- amorphous multicomponent oxide with In, Ga and Zn cations in a mole ratio of 1:3:6, Zn atom (neighbours O at 1.94, 1.97 and 2.05 Å; H at 1.62 Å; nearest metal Ga at 3.10 Å; 1.62 Å from the defect) at an O vacancy with one H 3.6 Å away (charge -1; as H on metal; the missing O was bonded to 4 Zn; the metals nearest to the vacant site are Zn at 1.6 Å, In at 1.6 Å, Zn at 1.9 Å, Zn at 3.3 Å and Zn at 3.5 Å): LAK ΔSCF on r2SCAN geometries (remark: not checked against measurements; a learned potential made the glass; metals trap two of the electrons, and in HSE06 such forms are almost never as stable as charge +1; without the cell's charged background, about 0.2 eV higher per unit of positive charge) core-electron binding energy shift ΔCEBE of Zn 2p from the Zn mean in the defect-free film -0.17 eV
- amorphous InGaZnO₄ with an amorphous SiO₂ overlayer (model #2), Zn atom (bonded to 4 O at 1.93 to 2.15 Å; 3.7 Å from the defect's centre; 1.1 Å into the amorphous InGaZnO4 from the interface) at an O vacancy with added H (charge +3; 2.4 Å into the amorphous InGaZnO4 from the interface) in a stack: HSE06 ΔSCF (remark: atoms' shifts narrowly missed their lab check; one small model of the interface; includes a wider rearrangement of the stack; an unsure alignment; atoms move off their sites; the passivant doesn't stay bonded at the defect) Zn 2p binding energy shift relative to the average inside the defect-free amorphous InGaZnO₄ 0.53 eV
- amorphous multicomponent oxide with In, Ga and Zn cations in a mole ratio of 2:1:2, Zn atom (neighbours O at 1.92, 2.00 and 2.02 Å; H at 1.63 Å; nearest metal In at 3.05 Å; 1.63 Å from the defect) at an O vacancy holding one H (charge +1; as H on metal; the missing O was bonded to 3 In and 1 Zn; nearest metals In at 1.8 Å, Zn at 2.0 Å, In at 2.2 Å, Ga at 3.5 Å and Zn at 3.7 Å): HSE06 ΔSCF on r2SCAN geometries (remark: not checked against measurements; a learned potential made the glass; includes a lasting rearrangement of the glass; without the cell's charged background, about 0.2 eV higher per unit of positive charge) core-electron binding energy shift ΔCEBE of Zn 2p from the Zn mean in the defect-free film 0.22 eV
- amorphous In-Zn mixed oxide with a molar In-to-Zn ratio of 1:5, Zn atom (with a share of the trapped electrons; neighbours O at 1.95, 2.04 and 2.06 Å; nearest metal Zn at 2.46 Å; 1.81 Å from the defect) at an O vacancy (charge 0; the missing O was bonded to 4 Zn; nearest metals Zn at 1.7 Å, Zn at 1.7 Å, Zn at 1.8 Å, Zn at 2.4 Å and Zn at 3.2 Å): LAK ΔSCF on r2SCAN geometries (remark: not checked against measurements; a learned potential made the glass) core-electron binding energy shift ΔCEBE of Zn 2p from the Zn mean in the defect-free film 0.30 eV
- amorphous multicomponent oxide with In, Ga and Zn cations in a mole ratio of 4:1:1, Zn atom (neighbours O at 1.98, 1.98, 2.03 and 2.05 Å; nearest metal Zn at 3.04 Å; 2.46 Å from the defect) at an O vacancy (charge +2; the missing O was bonded to 3 In and 2 Zn; nearest metals In at 2.3 Å, Zn at 2.5 Å, In at 2.5 Å, Zn at 2.5 Å and In at 2.6 Å): HSE06 ΔSCF on r2SCAN geometries (remark: not checked against measurements; a learned potential made the glass; includes a lasting rearrangement of the glass; without the cell's charged background, about 0.2 eV higher per unit of positive charge) core-electron binding energy shift ΔCEBE of Zn 2p from the Zn mean in the defect-free film 0.21 eV
- amorphous In-Zn mixed oxide with a molar In-to-Zn ratio of 2:1, Zn atom (neighbours O at 1.95, 1.97, 2.01 and 2.14 Å; nearest metal In at 3.12 Å), defect-free quenched configuration #7: LAK ΔSCF on r2SCAN geometries (remark: not checked against measurements; a learned potential made the glass) core-electron binding energy shift ΔCEBE of Zn 2p from the Zn mean in the defect-free film 0.09 eV
- low-density amorphous structure of InGaZnO₄ at 5.53 grams per cubic centimetre, metal atom (of those within 4 Å) whose 1s level changes most at an O vacancy (charge +2): r2SCAN ΔSCF (remark: not checked against measurements; a learned potential made the glass; without the cell's charged background, about 0.2 eV higher per unit of positive charge; some sites include a lasting rearrangement of the glass) average Zn 2p binding energy shift for 9 sites occupied by Zn, with respect to the Zn average in the defect-free film 0.72 eV, minimum Zn 2p core-level shift (CLS) across 9 Zn sites, referenced to the mean Zn binding energy in the defect-free film -0.22 eV, Zn 2p core-level shift (CLS) from the mean Zn 2p BE of the defect-free film, maximum across the 9 sites that are Zn 1.13 eV, ΔEB(Zn 2p) relative to the Zn average in the defect-free film (mean of the 6 sites coordinated to 3 O) 0.91 eV
- a-Al₂O₃-coated a-InGaZn₄O₇, Zn atom (bonded to 4 O at 1.92 to 2.02 Å; 4.3 Å from the defect's centre; 5.1 Å into the amorphous InGaZn4O7 from the interface) at N on O's site with added H (charge +3; spin moment 1 μB; 5.8 Å into the amorphous InGaZn4O7 from the interface) in a stack: PBEsol ΔSCF on HSE06 geometries (remark: atoms' shifts narrowly missed their lab check; one small model of the interface; the mean of any spin-split line; includes a wider rearrangement of the stack; atoms move off their sites) Zn 2p binding energy shift relative to the average inside the defect-free amorphous InGaZn₄O₇ 0.65 eV
- amorphous Ga-Zn mixed oxide with a molar Ga-to-Zn ratio of 1:5, Zn atom (neighbours O at 1.90, 1.92 and 2.00 Å; H at 1.69 Å; nearest metal Zn at 2.77 Å; 1.69 Å from the defect) at interstitial H (charge -1; as H on metal; nearest metals Zn at 1.7 Å, Ga at 1.8 Å, Zn at 2.2 Å, Zn at 3.0 Å and Zn at 3.1 Å): HSE06 ΔSCF on r2SCAN geometries (remark: not checked against measurements; a learned potential made the glass; usually not the lowest form at this charge; without the cell's charged background, about 0.2 eV higher per unit of positive charge) core-electron binding energy shift ΔCEBE of Zn 2p from the Zn mean in the defect-free film -0.28 eV
- amorphous In-Ga-Zn oxide (In:Ga:Zn = 1:2:1), Zn atom (neighbours O at 1.92, 1.93 and 1.94 Å; H at 1.76 Å; nearest metal Zn at 3.12 Å; 1.76 Å from the defect) at an O vacancy holding two H (charge +2; as one H on metal and a hydroxyl; the missing O was bonded to 2 In, 1 Ga and 1 Zn; nearest metals Zn at 2.0 Å, In at 2.2 Å, In at 2.3 Å, Ga at 2.5 Å and In at 3.4 Å): HSE06 ΔSCF on r2SCAN geometries (remark: not checked against measurements; a learned potential made the glass; without the cell's charged background, about 0.2 eV higher per unit of positive charge) core-electron binding energy shift ΔCEBE of Zn 2p from the Zn mean in the defect-free film 0.18 eV
- amorphous multicomponent oxide with In, Ga and Zn cations in a mole ratio of 2:1:3, nearest metal to an H on metal at an O vacancy holding one H (charge -1; with two electrons trapped on metals): LAK ΔSCF on r2SCAN geometries (remark: not checked against measurements; a learned potential made the glass; without the cell's charged background, about 0.2 eV higher per unit of positive charge; most sites may ionize in a larger cell; some sites aren't minima in HSE06; some sites include a lasting rearrangement of the glass; most sites are probably less stable than at charge +1) ΔBE(Zn 2p) vs. the defect-free film's Zn mean, avg. of the 3 sites bonded to 4 O + 1 H -0.07 eV
- amorphous multicomponent oxide with In, Ga and Zn cations in a mole ratio of 5:1:3, Zn atom (neighbours O at 1.90, 2.03, 2.06 and 2.20 Å; H at 1.73 Å; nearest metal Zn at 2.93 Å; 1.73 Å from the defect) at interstitial H (charge -1; as H on metal; nearest metals Zn at 1.7 Å, Zn at 1.9 Å, In at 2.3 Å, Ga at 2.4 Å and Zn at 3.1 Å): LAK ΔSCF on r2SCAN geometries (remark: not checked against measurements; a learned potential made the glass; usually not the lowest form at this charge; without the cell's charged background, about 0.2 eV higher per unit of positive charge) core-electron binding energy shift ΔCEBE of Zn 2p from the Zn mean in the defect-free film 0.07 eV